Task: estimate the GFN1-xTB (tight binding) result for ordered W$_{0.25}$Mo$_{0.75}$Se$_2$ [P$\bar{6}$m2] (+0.5% biaxial strain parallel to (0001)) (remark: doubtful: it relaxed to a cell whose proportions differ from the given one's by over 8%).
Answer: energy relative to the unstrained structure 0.497 meV per atom and average in-plane stress (tensile positive) 0.800 GPa

Q: What does r2SCAN meta-GGA give for Ba$_3$HfTi$_2$O$_9$ [Pmm2] (+0.8% biaxial strain parallel to (001))?
A: The energy relative to the unstrained structure is 1.647 meV per atom and the average in-plane stress (tensile positive) is 2.681 GPa.

Q: What does DFT-LDA give for Ga$_5$Al$_3$As$_4$Sb$_4$ [Cm] (+2% [100] uniaxial strain)?
A: The energy relative to the unstrained structure is 3.292 meV per atom and the uniaxial stress σ (positive in tension) is 2.158 GPa.

Q: What does MACE-MPA-0 (machine-learned potential) give for LiMgGa2Ge2 [P3m1] (+4.5% shear strain between [0001] and [1-100])?
A: The energy relative to the unstrained structure is 1.944 meV per atom and the shear stress is 0.733 GPa.